Computed values

PBEsol run on SnNb₂Se₆, freestanding sheet finished: average nearest-neighbor distance = 2.621 Å, height difference Δz between the highest and lowest atoms = 4.046 Å, lattice parameter a = 3.313 Å, b lattice parameter = 20.79 Å, average distance from the Se site to its first coordination shell = 2.863 Å
LDA run on HgZnS₂ in P3m1, biaxially strained by +1% in the (112̄0) plane finished: cell volume per atom = 21.8 Å^3/atom
SevenNet-l3i5 (machine-learned potential) run on PbNi₃SnS₂ in R3̄m, biaxially strained by +2.4% in the (0001) plane finished: cell volume per atom = 17.7 Å^3/atom
CHGNet 0.3.0+D3(BJ) (machine-learned potential) run on Al₄SbAs₃ in P4̄3m, uniaxial ε_[001] = +3%, ε_⊥ = 0 finished: E_strain = 3.553 meV atom⁻¹, σ (uniaxial, tension positive) = 1.544 GPa
r2SCAN run on CaLaTi₂O₆ in Fm3̄m finished: theoretical band gap = 0.00 eV
PBE run on Zn₂GeSiN₄ in P2₁ (remark: doubtful) finished: m_h* (harmonic average over directions) = 0.846 m_e
PBE run on Zn2HfGeO6 in R3 finished: c13 = 115.2 GPa, c33 = 260.1 GPa, c44 = 86.71 GPa, polycrystalline Poisson's ratio ν (Hill average) = 0.291, v_L (polycrystal) = 6.478 km s⁻¹, transverse sound velocity v_t of the polycrystalline aggregate = 3.518 km s⁻¹
PBE+D3(BJ) run on MoReS₃Te in P3m1, at 2 GPa finished: magnetization M = 0.07 μB per atom
PBEsol run on Pb₃Si₅ in Pmm2 (remark: without LO-TO splitting) finished: highest-frequency Γ mode without LO–TO splitting = 442 cm-1
PET-MAD-S 1.6+D3(BJ) (machine-learned potential) run on SnMgGe2N4 in Cm finished: cell volume per atom = 13.2 Å^3/atom
MACE-MPA-0+D3(BJ) (machine-learned potential) run on B₆Sb₅N in P31m (remark: without LO-TO splitting) finished: highest-frequency Γ mode without LO–TO splitting = 643 cm-1
PBEsol run on MgCdSnGeO6 in R3, -3% biaxial strain in the (0001) plane finished: average electron effective mass = 0.24 m_e